vdW-DF predicts that Cd substituting for Ag in Fe2AgS3 (Cmce) (1 in 4) (remark: doubtful: it includes the strain energy of another functional's geometry) has a substitution energy of -0.38 eV. PET-OMat-S (machine-learned potential) gives I incorporated on the Te sublattice in Cd3PbSe3Te (Pmm2, No. 25) (1/4 substitution) a substitution energy of -0.01 eV. PET-OMat-S+D3(BJ) (machine-learned potential) predicts that P incorporated on the As sublattice in zinc blende indium arsenide (F-43m, No. 216) (1/16 substitution) has a substitution energy of -0.01 eV. DFT-PBEsol predicts that Co substituting for In in In2Si2O7 (C2/m) (1 in 6) has a substitution energy of 3.17 eV. r2SCAN+rVV10 predicts that Si substituting for Ga in ScInGa2N4 (C2/m) (1 in 8) has a substitution energy of 0.74 eV. DFT-r2SCAN gives As incorporated on the Ge sublattice (site 1 of 3) in AlNi3La2Ge4 (C222, No. 21) (1/12 substitution) a substitution energy of -0.36 eV. DFT-HSE06 gives In incorporated on the Sc sublattice in scandium monotelluride (ScTe) (P63/mmc, No. 194) (1/16 substitution) a substitution energy of 2.11 eV. PET-OMat-S (machine-learned potential) predicts that Al incorporated on the In sublattice in Sn3InAu4Sr2 (P-4m2, No. 115) (1/4 substitution) has a substitution energy of -0.17 eV. DFT-HSE06 gives Ag substituting for Pb (site 2 of 4) in Pb4Cd2SnTe7 (Cm) (1 in 12) a substitution energy of 1.13 eV. DFT-HSE06 predicts that Zn incorporated on the Al sublattice in AlNi2Nb (P63/mmc, No. 194) (1/8 substitution) (remark: doubtful: it includes the strain energy of another functional's geometry) has a substitution energy of 1.06 eV. DFT-r2SCAN gives N substituting for S (next to 3 In and 1 Rh) in RhIn2S4 (Imma) (1 in 16) a substitution energy of 1.79 eV. DFT (LDA) gives Te substituting for Sb (next to 3 Al and 1 Ga) in GaAl3Sb4 (Pmm2) (1 in 16) (remark: doubtful: it includes the strain energy of another functional's geometry) a substitution energy of 0.51 eV. r2SCAN+rVV10 predicts that Si substituting for C in Zr2AuC (P63/mmc) (1 in 8) has a substitution energy of 2.10 eV. r2SCAN-L gives Si substituting for P in GaBPSb (P3m1) (1 in 9) (remark: doubtful) a substitution energy of 1.23 eV. DFT (LDA) gives Sb incorporated on the Nb sublattice in a sheet of niobium oxide dibromide (NbOBr2) (1/8 substitution) (remark: doubtful: it includes the strain energy of another functional's geometry) a substitution energy of 4.66 eV. r2SCAN+D3(BJ)-ATM predicts that Sc incorporated on the Ca sublattice in Ti2CaO4 (Cmcm, No. 63) (1/6 substitution) has a substitution energy of 0.51 eV. MACE-MPA-0 (machine-learned potential) predicts that P incorporated on the Sn sublattice in LiNbO3-type zinc metastannate (1/8 substitution) has a substitution energy of 1.12 eV. DFT-r2SCAN predicts that Ge incorporated on the In sublattice in InSc3O2 (Pmmn, No. 59) (1/4 substitution) has a substitution energy of 0.05 eV. DFT-HSE06 gives Si incorporated on the Ge sublattice in TiGeN2O (Cc, No. 9) (1/6 substitution) a substitution energy of -2.76 eV. DFT (LDA) gives Al incorporated on the Sn sublattice (site 1 of 2) in SnPbMgS3 (P3m1, No. 156) (1/8 substitution) a substitution energy of -0.46 eV. DFT (LDA) gives Bi incorporated on the Te sublattice in beryllium telluride (BeTe) (R-3m, No. 166) (1/26 substitution) (remark: doubtful: it includes the strain energy of another functional's geometry) a substitution energy of 1.93 eV. DFT-PBEsol gives Sb incorporated on the Mo sublattice (site 3 of 4) in Mo4TaSe10 (P1, No. 1) (1/8 substitution) (remark: doubtful: it includes the strain energy of another functional's geometry) a substitution energy of 3.48 eV. DFT-PBEsol predicts that P incorporated on the Se sublattice (site 2 of 4) in Zn2SSe (Pm, No. 6) (1/8 substitution) has a substitution energy of 1.88 eV. DFT-r2SCAN gives Pb incorporated on the Ga sublattice (site 4 of 4) in Ga6AsSb5 (R3, No. 146) (1/12 substitution) a substitution energy of 1.36 eV. DFT-HSE06 gives Ga incorporated on the Au sublattice (next to 3 In and 6 Lu) in InAuLu (P31m, No. 157) (1/9 substitution) (remark: doubtful: it includes the strain energy of another functional's geometry) a substitution energy of 0.90 eV. DFT-PBEsol predicts that Zn incorporated on the Ga sublattice (site 2 of 5) in Ga5InN5As (Cm, No. 8) (1/15 substitution) (remark: doubtful) has a substitution energy of 0.28 eV. PET-MAD-S 1.6 (machine-learned potential) gives Tl incorporated on the Cd sublattice in CdCuAgGeSe4 (I-4, No. 82) (1/4 substitution) a substitution energy of 1.12 eV. DFT-HSE06 gives Al substituting for B (site 2 of 2) in HgB4O7 (Pmn21) (1 in 16) (remark: doubtful: it includes the strain energy of another functional's geometry) a substitution energy of -0.56 eV. DFT-HSE06 predicts that Fe incorporated on the Ru sublattice in AgRuSc2C (P4/mmm, No. 123) (1/6 substitution) has a substitution energy of 0.72 eV. rev-vdW-DF2 predicts that Zr incorporated on the Y sublattice (14-fold site) in In2NiY6 (P-62m, No. 189) (1/18 substitution) (remark: doubtful: it includes the strain energy of another functional's geometry) has a substitution energy of 0.23 eV. OFR2 predicts that Ga incorporated on the Al sublattice (next to 11 Al and 1 Ni) in Al8Ni (I4/mmm, No. 139) (1/24 substitution) (remark: doubtful: it includes the strain energy of another functional's geometry) has a substitution energy of 0.21 eV. DFT-PBEsol gives Sc incorporated on the Y sublattice in GaIr2YSi (P4/nmm, No. 129) (1/8 substitution) a substitution energy of 0.35 eV.